With PBEsol, we obtain for the (11-20) surface of Zr4SiC2P (P-6m2) (5.0 Å film) a work function Φ of 3.46 eV.
Calculations on the (10-10) surface plane of Os2B3 (No. 194) (7.6 Å thick) with r²SCAN+SOC yield a work function Φ of 5.20 eV.
With r2SCAN, we obtain for the (001) surface of FeZn2 (Cmcm) (10.5 Å film) a work function Φ of 4.62 eV.
Calculations on the (0001) surface plane of FeNi3 (No. 194) (4.0 Å thick) with HSE06 yield a work function Φ of 4.65 eV.
Calculations on the (11-20) surface of 4H-Ag (P63/mmc) (8.6 Å film) with PBEsol yield a work function Φ of 4.30 eV. In experiments on Ag (Fm-3m), the work function is 4.26 eV (pure bulk).
Calculations on the (001) surface plane of RuAsTe (No. 14) (5.9 Å thick) with r2SCAN (remark: doubtful) yield a work function Φ of 4.92 eV.
With HSE06, we obtain for the (101) surface plane of SnGaPt4 (No. 123) (6.8 Å thick) a work function Φ of 4.60 eV.
With HISS, we obtain for the (10-11) surface of Nb3W2Mo2 (R-3m) (3.8 Å film) a work function Φ of 4.03 eV.